Simulation summary

Calculations on Pd at the Σ3 (112)[1-10] symmetric tilt grain boundary in bcc Mo (most stable site, one solute atom per 0.73 nm²) with r2SCAN meta-GGA yield a d_min(Pd-Mo) at the Pd solute of 2.69 Å, a Bader charge of the Pd solute of -0.89 e and a Voronoi volume VV of solute Pd of 16.1 Å³.

Calculations on substitutional W on one Si site 1.4 Å below the Si-terminated NiSi2(111) surface with RPBE on rescaled rev-vdW-DF2 geometries (remark: the same calculation in rev-vdW-DF2 missed its lab check on pure metals) yield a substitution energy of W for Si relative to bulk W and bulk Si of 1.62 eV and a segregation energy ΔE_seg referenced to a like site 4.6 Å beneath the surface (negative values favour this site) of 0.28 eV.

With B2GP-PLYP-D3(BJ)//ωB97X-D3(BJ), we obtain for the gas-phase dissociative electron attachment e⁻ + RhMe3 → RhMe2⁻ + CH3 (remark: not checked against measurements) a thermochemical reaction threshold ΔE(0 K) of 1.45 eV.

Calculations on an O atom (bonded to 1 In, 1 Ga and 1 Zn; 3.25 Å from the defect) at an O vacancy (charge +2; the missing O was bonded to 1 In, 1 Ga and 2 Zn; nearest metals Ga at 2.0 Å, Zn at 2.1 Å, Zn at 2.2 Å, In at 2.4 Å and Ga at 3.5 Å) in InGaZnO4 in the amorphous phase with r2SCAN meta-GGA (remark: such values missed their lab check; a learned potential made the glass) yield a ¹⁷O NMR quadrupolar coupling parameter C_Q of 3.98 MHz and a ηQ of 0.37.

With r2SCAN meta-GGA, we obtain for hexagonal GaN in P63mc (wurtzite, uniaxial tension along [0001], all other stress components relaxed) a transverse strain ε_[2-1-10] under an applied tensile strain of 13.4% of -1.3 %, a transverse strain ε_[2-1-10] under an applied tensile strain of 15% of -1.2 % and a transverse strain ε_[2-1-10] under an applied tensile strain of 17.5% of -0.8 %.

Calculations on a two-atom system of uncharged B and V in free space (in the lowest electronic state located) with scalar-relativistic r2SCAN yield a ΔE from the lowest to the next-lowest electronic configuration found at R = 0.7 Å of 0.49 eV, a ΔE from the lowest to the next-lowest electronic configuration found at R = 0.8 Å of 0.25 eV, a ΔE from the lowest to the next-lowest electronic configuration found at R = 0.9 Å of 0.30 eV, a ΔE from the lowest to the next-lowest electronic configuration found at R = 1 Å of 0.52 eV, a ΔE from the lowest to the next-lowest electronic configuration found at R = 1.1 Å of 0.63 eV and a ΔE from the lowest to the next-lowest electronic configuration found at R = 1.2 Å of 0.66 eV.

Calculations on the reaction Ru(dmbd)(CO)3 → Ru(dmbd)(CO)2* + CO* (Ru(dmbd)(CO)3 = tricarbonyl(2,3-dimethylbutadiene)ruthenium) on bare platinum(111) (1.07 nm² of surface per supercell) with r2SCAN+rVV10 (remark: its electronic state is in doubt) yield a Ru–C separation at the saddle point for the bond that breaks of 2.64 Å, a minimum possible magnitude of the transition state's imaginary frequency of 151 cm-1 and a ZPE(TS) − ZPE(separated reactants) of -0.02 eV.

With CCSD(T)//ωB97X-D3(BJ), we obtain for gaseous Ir(CO)(CNMe) (name: carbonyl(methyl isocyanide)iridium) (remark: not checked against measurements; includes a large, rough spin-orbit shift) a vertical EA of 0.65 eV.

Calculations on monolayer HfSe2 on a polar monolayer of α-In2Se3-type Ga2Se3 (1×1 on 1×1 cells, the polar layer strained to fit, the polar layer's dipole away from HfSe2, which lies on its sixfold side) with HSE06 on r2SCAN+rVV10 geometries (remark: not checked against measurements) yield a calculated Eg of 1.23 eV.

Calculations on gaseous PS2 (name: phosphorus disulfide) with ωB97M-V without VV10//ωB97X-D3(BJ) (remark: not checked against measurements) yield an α_iso (static, electronic) of 10.6 Å³.

Calculations on a Si atom (bonded to 4 Si at 2.34 to 2.35 Å; 2.7 Å from the defect's centre; 7.2 Å into the Si from the Si/SiO2 interface at the channel's lower face) at interstitial H (charge -1; 7.4 Å into the Si from the Si/SiO2 interface at the channel's lower face) in a stack of HfO2 on Si(001) with an interfacial SiO2 layer with HSE06 ΔSCF (remark: atoms' shifts narrowly missed their lab check; one small model of the interface; the frozen core made Si's shifts 12% too large in test molecules) yield a Si 2p BE shift (zero at the mean line inside defect-free Si) of -0.45 eV.

With PBE0-D3(BJ)//ωB97X-D3(BJ), we obtain for the gas-phase dissociative ionization e⁻ + HfF(NMe2)2 → Hf(NMe2)2⁺ + F + 2 e⁻ (remark: not checked against measurements) a thermochemical reaction threshold ΔE(0 K) of 12.36 eV.

With rev-vdW-DF2, we obtain for Sb substituting for one Ru atom in the outermost plane of stepped Ru(10-15) a signed vertical distance of Sb above the clean slab's top atoms of 0.33 Å, a Δr(Sb) relative to the lattice site of 0.33 Å, a Sb–Ru NN distance of 2.80 Å, a q_Bader(Sb) of 0.12 e and a maximum atomic displacement d_max in the host of 0.11 Å.

With HSE06 hybrid DFT, we obtain for interstitial O in amorphous In-Ga-Zn-O with an In:Ga:Zn atomic ratio of 1:1:2 (peroxide-type site, coordination in charge state 0: O_a (Ga 1.96 Å, Zn 2.06 Å), O_b (Ga 1.88 Å, Zn 1.93 Å), Fermi level: CBM, reference: ½O2) (remark: a learned potential made the glass; not checked against measurements, and a related check on crystals missed; a single hole may be bound too weakly; one site in one model) an energy required to form the defect in charge state -1 of -0.12 eV.

Calculations on the aqueous equilibrium [Cd(H2O)7]²⁺ + CH2N5⁻ ⇌ [Cd(CH2N5)(H2O)5]⁺ + 2 H2O (ligand, in any protonation state: 5-aminotetrazolate) with r2SCAN-D4/SMD//B3LYP-D4 with no outer waters (remark: the same calculation in ωB97M-V/SMD missed its lab check; the method's mean absolute error on like measurements is 8.8 log units) yield a log K for binding at 25 °C of 5.1.

Calculations on a molybdenum interstitial (Mo_i) in diamond (C) (charge q = 0, n_def = 1×10²⁰ cm⁻³) with HSE06 (partly with r2SCAN force constants) + T-matrix and Boltzmann transport (remark: the same calculation in r2SCAN missed its lab check; from a small supercell, whose images affect the defect strongly) yield a mean phonon-defect scattering rate τ⁻¹ at a frequency of 4 THz of 5.2 ns⁻¹, a mean phonon-defect scattering rate τ⁻¹ at a frequency of 6 THz of 110 ns⁻¹, a mean phonon-defect scattering rate τ⁻¹ at a frequency of 8 THz of 670 ns⁻¹, a mean phonon-defect scattering rate τ⁻¹ at a frequency of 12 THz of 99 ns⁻¹, a mean phonon-defect scattering rate τ⁻¹ at a frequency of 16 THz of 180 ns⁻¹ and a mean phonon-defect scattering rate τ⁻¹ at a frequency of 24 THz of 170 ns⁻¹.